DFT results

compound & symmetry & case & functional & remark & result \\
\hline
protolysis Si(CH3)3(N(CH3)2) + CH3CH2OH → Si(CH3)3(OCH2CH3) + HN(CH3)2 (gas phase) & - & - & transition-state theory with Eckart tunneling on PBE0-D3(BJ)//ωB97X-D3(BJ) & the same calculation in ωB97M-V missed its lab check on rates & log10 k at 100 °C (high-pressure limit, k in cm³ molecule⁻¹ s⁻¹) -26.2; log10 k at 200 °C (high-pressure limit, k in cm³ molecule⁻¹ s⁻¹) -24.0; log10 k at 300 °C (high-pressure limit, k in cm³ molecule⁻¹ s⁻¹) -22.6; log10 k at 400 °C (high-pressure limit, k in cm³ molecule⁻¹ s⁻¹) -21.5 \\
a-InZnO (In:Zn = 1:2) & - & O atom (bonded to 1 In and 3 Zn at 1.92 to 2.28 Å), quenched structure 5, no defects & HSE06 on r2SCAN geometries & such values missed their lab check; a learned potential made the glass & ¹⁷O C_Q 4.40 MHz \\
reaction intermediate for cleavage of the Sc–N bond in ScCl2(H2O)-NHSc(OH)2(H2O) (ScN cluster model) by H3PO4 in aqueous solution & - & 3 further explicit waters, etchant at 1 mol/L, a path on which the metal first binds the new group; at this point: with the bond whole and a new group other than water on the metal & B3LYP-D4/C-PCM & - & distance between the central Sc and the leaving N 2.226 angstrom \\
trinickel aluminide (Ni3Al) & Pm-3m & diffusion of interstitial I, resting state I_Al plus kicked-out Al, rate-limiting saddle of three-dimensional migration, CN = 8 Ni + 4 Al, off-lattice host Ni & DFT (r2SCAN) & run without spin, though r2SCAN would give the crystal moments; rough, from a coarse k-mesh & relaxation volume 34.7 Å^3 \\
additional N atom in a-Ti35Al15N50 & - & single-cell result, rate-determining transition state of the easiest path percolating through the periodic cell, local environment Al 1.87, Ti 1.91, Ti 1.91, Ti 2.19 Å, without zero-point energy & RPBE on rescaled r2SCAN geometries & not checked against measurements; exchange with the host's own atoms wasn't searched, and may be easier; for H in metallic glasses such barriers are mostly above the measured ones; a learned potential made the glass & activation energy of permeability (per atom, from N2 gas) 1.09 eV; diffusion energy barrier 2.90 eV \\
encounter complex for gas-phase conversion of HfH(CH3O)3 and BH3 into HfH2(CH3O)2 and BH2OCH3 by ligand exchange & - & 2S+1 = 1 & ωB97M-V//ωB97X-D3(BJ) & not checked against measurements & enthalpy at 298 K with respect to the infinitely separated reactants -199.4 kJ mol⁻¹ \\
magnesium oxide (MgO) & - & Hg_Mg center, overall spin moment 1 μB when the defect charge is +1, 0 μB when it is 0 & DD-r2SCAN & such values missed their lab check & luminescence band width at 0 K for capture of an electron by the defect with charge +1 0.73 eV; PL FWHM (0 K, hole capture, initial charge 0) 0.62 eV \\
cubic yttrium oxide & Ia-3 & F_O–Si_Y center, charge +2, C1 symmetry, atom: the defect's Si, with 4 O as neighbours & DFT (r2SCAN) & - & on-site force constant along the stiffest axis (all other atoms fixed) 37.1 eV/Å²; on-site force constant along the intermediate principal axis (all other atoms fixed) 35.7 eV/Å²; on-site force constant along the softest direction (all other atoms fixed) 31.7 eV/Å² \\